Simulation summary

| Crystal | Symmetry | System | Method | Remark | Surface energy σ [J m⁻²] |
|---|---|---|---|---|---|
| Sn3Ge4C | P3m1 | (11-20) surface, 10.1 Å film | r2SCAN+rVV10 | - | 0.74 |
| AlB2-type ScZn2 | - | (11-20) surface, slab thickness = 4.3 Å | PET-OMAD-S (machine-learned potential) | - | 1.46 |
| TiW3 | Immm | (010) surface, 6.6 Å film | EAM (force field) | - | 2.18 |
| InGa4P4Sb | Imm2, orthorhombic | (100) surface, slab thickness = 4.0 Å | r2SCAN+SOC | doubtful: it includes the strain energy of another functional's geometry | 0.55 |